Simulation summary

* interstitial H near the interface of Si3N4 on the polar faces of GaN, 3.7 Å into the GaN from interface 1, the Ga face, (0001), of GaN against Si3N4, bonded to 1 N at charge +1, bonded to 2 Ga at charge -1: HSE06 (remark: one site in one model; a metastable level; the H stays a proton, with its electrons on the stack's own atoms; its depth differs with its charge; this method missed its lab check; includes rebonding) defect transition level above the valence band of GaN for charge -1 → 0, without lattice relaxation after the transition 1.07 eV, relaxation energy after the vertical transition from charge -1 to 0 1.32 eV, configuration coordinate displacement ΔQ for the 0/-1 transition 6.0 amu^½ Å
* amorphous GeS2, reaction Ge-S + H2S → Ge-SH + H-S of one molecule with one Ge-S bond, at the bond with the lowest transition state found: PBE0-D3(BJ) on r2SCAN+rVV10 geometries (remark: barely checked against measurements; a learned potential made the glass; probably about 0.2 eV too low, to judge by coupled cluster on molecules; the attacked bond doesn't fully break) barrier height from the molecule's lowest-energy configuration adjacent to the bond 0.87 eV
* cubic InAl3As4 [P-43m], P_Al center, alloy with an ordered atomic arrangement: HSE06 d_min(P–As), q = +2 2.38 Å, off-centre displacement of the P atom at charge +2 0.02 Å, d_min(P–As), q = -1 2.36 Å, off-centre displacement of the P atom at charge -1 1.20 Å, d_min(P–As), q = -2 2.35 Å, off-centre displacement of the P atom at charge -2 1.07 Å
* zinc blende boron nitride, nearest-neighbor Mg_B–Si_B pair, charge 0, atom: Si with 4 N at 1.64 to 1.69 Å, part of the defect: HSE06 ΔSCF on r2SCAN geometries (remark: such values missed their lab check; the frozen core may make Si's shifts 10 to 20% too large) ΔEB(Si 2p) relative to Si_B (q = +1) -0.82 eV